- Sn on Ga's site with added H near the interface of amorphous Al2O3 on β-Ga2O3(-201), 0.5 Å inside β-phase Ga₂O₃ from interface #1: HSE06 hybrid DFT (remark: one site in one model; shallow levels aren't counted; includes a wider rearrangement of the stack) stable charge with the Fermi level at the VBM of β-Ga2O3 2 e, stable charge with the Fermi level at the CBM of β-Ga2O3 0.00 e
- V_O near the a-SiO₂/β-Ga₂O₃(2̄01) interface, β-Ga₂O₃ side of interface 1, 2.9 Å deep, site bound to 4 Ga atoms: TASK (remark: one site in one model; shallow levels aren't counted) stable charge with the Fermi level at the VBM of β-Ga2O3 2 e, stable charge with the Fermi level at the CBM of β-Ga2O3 -2 e